Relaxed structures from a DFT study of the reaction O-H* + SiH3(NiPr2) → O-SiH3* + HNiPr2 (first ligand exchange) on hydroxylated monoclinic ZrO2(-111), with 2.3 terminal OH, 2.3 bridging OH and 2.3 H2O per nm²

They can include metastable forms and reference structures, such as a clean host or a free molecule. Learned potentials proposed many of the starting structures, and made any amorphous part.

A slab (H26O84SiZr36), relaxed in r2SCAN+rVV10 with the first 54 atoms held:
147
Lattice="11.9703 0 0 -4.9808 11.1149 0 0 0 30" pbc="T T F"
H 5.86 0.413 6.001
H 0.212 4.119 6
H 6.529 7.819 6
H 2.756 1.686 6.136
H 9.077 5.382 6.142
H 3.428 9.094 6.138
O 3.111 2.58 6.241
H 2.304 3.185 6.204
O -2.541 6.278 6.242
H 8.622 6.88 6.203
O 3.781 9.988 6.242
H 2.974 10.592 6.203
O 6.649 0.411 6.551
O 0.999 4.117 6.552
O 7.317 7.815 6.551
H 7.423 2.475 6.791
H 1.771 6.178 6.792
H -3.879 9.885 6.791
O 7.936 3.178 7.227
O 2.284 6.882 7.227
O -3.366 10.587 7.227
O 10.723 0.509 7.805
O 5.073 4.215 7.805
O -0.578 7.92 7.805
O 4.259 0.51 7.94
O -1.391 4.214 7.941
O 4.928 7.92 7.941
Zr 9.599 2.321 8.351
Zr 3.822 2.596 8.441
Zr 3.948 6.026 8.35
Zr -1.828 6.301 8.441
Zr -1.702 9.731 8.35
Zr 4.492 10.006 8.441
O 8.315 0.715 8.514
O 2.665 4.42 8.515
O -2.986 8.125 8.513
Zr 6.312 0.16 8.612
O 1.773 2 8.566
Zr 0.662 3.864 8.612
O 8.094 5.704 8.568
Zr 6.982 7.569 8.612
O 2.442 9.41 8.565
Zr 0.514 0.441 8.912
Zr 6.834 4.146 8.912
Zr 1.183 7.85 8.912
O 5.869 2.146 9.228
O 0.219 5.851 9.228
O 6.539 9.556 9.228
O -0.573 2.288 9.497
O 5.747 5.994 9.497
O 0.096 9.698 9.497
O 8.567 3.174 9.825
O 2.917 6.88 9.825
O -2.733 10.584 9.825
O 3.777 2.898 10.495
O -1.877 6.602 10.489
O 4.441 10.313 10.494
O 6.678 0.206 10.88
O 1.024 3.9 10.881
O 7.346 7.612 10.876
O 0.22 0.339 11.048
O 0.89 7.744 11.046
O 6.54 4.036 11.051
Zr 5.52 2.04 11.4
Zr -0.132 5.747 11.398
Zr 6.184 9.455 11.397
O 4.248 0.455 11.633
O 4.916 7.866 11.637
Zr -0.261 2.348 11.679
O -1.403 4.162 11.657
Zr 6.066 6.05 11.658
Zr 0.413 9.757 11.654
O 9.732 1.738 11.848
Zr 2.941 7.259 11.841
Zr -2.713 10.975 11.842
Zr 8.59 3.559 11.85
O 4.093 5.429 11.855
O -1.559 9.15 11.851
Zr 8.469 0.151 12.084
Zr 2.818 3.846 12.077
Zr -2.829 7.564 12.068
O 1.781 1.862 12.449
O 8.111 5.565 12.443
O 2.458 9.27 12.435
O 7.309 2.002 12.632
O 1.661 5.699 12.604
O -3.989 9.42 12.605
O 4.554 2.942 13.003
O -1.082 6.702 12.975
O 5.23 10.409 12.983
O -0.256 2.703 13.713
O 6.079 6.436 13.674
O 0.443 10.155 13.684
O 8.918 3.62 14.024
O 3.27 7.324 13.988
O -2.374 11.037 13.997
O 2.466 3.75 14.234
O -3.178 7.47 14.216
O 8.102 0.041 14.253
Zr 1.503 1.763 14.595
Zr 7.816 5.477 14.585
Zr 2.186 9.152 14.569
Zr 2.024 5.734 14.849
O 0.261 0.187 14.947
Zr 7.687 2.047 14.866
O 6.53 3.915 14.861
O 0.914 7.597 14.874
O 6.34 8.883 14.942
Zr -3.626 9.443 14.852
Zr 4.529 3.336 15.033
O 0.014 5.176 14.976
Zr -1.135 7.018 15.014
Zr 5.192 10.706 15.029
O 5.728 1.456 15.111
Zr -1.271 3.599 15.217
Zr 5.059 7.29 15.164
Zr -0.597 10.991 15.155
O 9.735 1.627 15.507
O 4.07 5.388 15.505
O -1.575 9.107 15.537
O 3.276 1.694 15.71
O -2.387 5.437 15.666
O 3.927 9.089 15.694
O 6.748 6.465 16.24
O 0.444 2.737 16.271
O 1.033 10.027 16.295
H 0.943 3.45 16.707
H 7.261 7.178 16.668
H 1.585 10.61 16.828
O 1.71 5.501 16.917
O -3.963 9.098 16.907
O 7.604 2.414 16.965
O -0.395 7.082 17.214
O 5.88 10.601 17.239
H 6.096 2.972 17.263
O 5.128 3.241 17.267
H 0.399 6.467 17.265
H -0.019 7.974 17.261
H 6.704 10.021 17.26
H 9.931 3.52 17.427
H 2.514 5.508 17.446
H 11.159 0.375 17.471
H -3.172 9.076 17.454
H 4.65 2.505 17.665
Si 8.818 2.675 18.003
H 9.465 1.439 18.506
H 8.326 3.469 19.157

A slab (H26O84SiZr36), relaxed in r2SCAN+rVV10 with the first 54 atoms held:
147
Lattice="11.9703 0 0 -4.9808 11.1149 0 0 0 30" pbc="T T F"
H 5.86 0.413 6.001
H 0.212 4.119 6
H 6.529 7.819 6
H 2.756 1.686 6.136
H 9.077 5.382 6.142
H 3.428 9.094 6.138
O 3.111 2.58 6.241
H 2.304 3.185 6.204
O -2.541 6.278 6.242
H 8.622 6.88 6.203
O 3.781 9.988 6.242
H 2.974 10.592 6.203
O 6.649 0.411 6.551
O 0.999 4.117 6.552
O 7.317 7.815 6.551
H 7.423 2.475 6.791
H 1.771 6.178 6.793
H -3.879 9.885 6.791
O 7.936 3.178 7.227
O 2.284 6.882 7.227
O -3.366 10.587 7.227
O 10.723 0.509 7.805
O 5.073 4.215 7.805
O -0.578 7.92 7.805
O 4.259 0.51 7.94
O -1.391 4.214 7.941
O 4.928 7.92 7.941
Zr 9.599 2.321 8.351
Zr 3.822 2.596 8.441
Zr 3.948 6.026 8.35
Zr -1.828 6.301 8.441
Zr -1.702 9.731 8.35
Zr 4.492 10.006 8.441
O 8.315 0.715 8.514
O 2.665 4.42 8.515
O -2.986 8.125 8.513
Zr 6.312 0.16 8.611
O 1.773 2 8.566
Zr 0.662 3.865 8.612
O 8.094 5.705 8.568
Zr 6.982 7.569 8.611
O 2.442 9.41 8.565
Zr 0.514 0.441 8.912
Zr 6.833 4.146 8.912
Zr 1.183 7.851 8.912
O 5.869 2.146 9.228
O 0.219 5.851 9.228
O 6.539 9.556 9.228
O -0.573 2.288 9.497
O 5.747 5.994 9.497
O 0.096 9.698 9.497
O 8.567 3.174 9.825
O 2.917 6.88 9.825
O -2.733 10.584 9.825
O 3.77 2.895 10.479
O -1.883 6.609 10.493
O 4.45 10.295 10.49
O 6.678 0.182 10.872
O 1.021 3.91 10.869
O 7.342 7.616 10.89
O 0.227 0.333 11.049
O 6.534 4.041 11.046
O 0.887 7.745 11.051
Zr 5.535 2.026 11.365
Zr -0.14 5.752 11.394
Zr 6.192 9.454 11.396
O 4.253 0.45 11.635
O -1.407 4.161 11.634
Zr -0.261 2.346 11.654
Zr 6.063 6.053 11.687
O 4.918 7.867 11.681
Zr 0.408 9.749 11.694
Zr 8.579 3.562 11.849
Zr -2.695 10.973 11.843
O 9.746 1.733 11.855
O 4.086 5.437 11.851
Zr 2.937 7.257 11.853
O -1.57 9.141 11.857
Zr 2.802 3.868 12.046
Zr 8.471 0.151 12.059
Zr -2.84 7.548 12.086
O 1.795 1.868 12.435
O 8.099 5.562 12.449
O 2.472 9.253 12.451
O 7.305 1.997 12.576
O 1.648 5.718 12.607
O -3.979 9.419 12.634
O 4.548 2.963 12.933
O -1.112 6.676 12.985
O 5.259 10.389 12.984
O -0.219 2.759 13.675
O 6.071 6.405 13.718
O 0.415 10.1 13.714
O 8.913 3.612 13.996
O -2.339 11.063 14.03
O 3.29 7.267 14.076
O 8.136 0.08 14.17
O 2.501 3.798 14.204
O -3.236 7.442 14.257
Zr 1.514 1.789 14.566
Zr 7.783 5.44 14.611
Zr 2.15 9.18 14.583
O 0.271 0.225 14.831
O 6.565 3.808 14.826
Zr -3.573 9.472 14.825
Zr 7.675 1.989 14.879
Zr 4.556 3.204 14.91
Zr 1.979 5.741 14.898
O 0.906 7.586 14.881
O 5.654 1.426 14.956
O 0.033 5.175 14.988
Zr -1.157 7.002 15.019
Zr 5.207 10.799 15.005
Zr -1.286 3.596 15.147
O 6.421 8.932 15.108
Zr 5.081 7.475 15.179
Zr -0.605 10.974 15.297
O -1.572 9.015 15.427
O 9.764 1.712 15.515
O 3.957 9.233 15.607
O 3.265 1.773 15.701
O 4.105 5.211 15.707
O -2.397 5.382 15.688
O 1.162 10.121 16.237
O 0.393 2.709 16.273
O 6.539 6.1 16.293
H 1.669 10.856 16.661
O 7.434 1.399 16.833
H 0.901 3.383 16.752
H 5.498 3.866 17.02
Si 5.206 5.386 16.987
O 1.685 5.626 16.966
H 4.549 7.039 17.009
O -3.707 9.764 16.991
O -0.482 7.072 17.225
H 6.812 10.461 17.229
O 5.93 10.946 17.195
H 11.153 0.768 17.253
H 0.355 6.511 17.274
H 8.236 1.349 17.361
H -0.19 7.983 17.372
H -2.334 10.391 17.367
O -1.421 10.847 17.434
H -3.718 8.937 17.487
H 2.415 5.779 17.572
H 3.377 0.63 17.738
H 4.899 5.512 18.437
